Computed values

1. clean Si-Co-Si trilayer-terminated CoSi2(111), Si atom (in SiH3; bonded to 3 H, and to Co and Si of the surface) of reacted Si2H6 (split into SiH3 (on Co) and SiH3 (on Co and Si)), adsorption density 0.91 nm⁻²: r²SCAN+rVV10 (remark: other products may be lower) shortest bond length Si-H 1.49 Å, longest bond length Si-H 1.71 Å, bond length Si-Co (to the surface) 2.22 Å, bond length Si-Si (to the surface) 2.47 Å, height above the adsorbate-free surface's top heavy atom 1.7 Å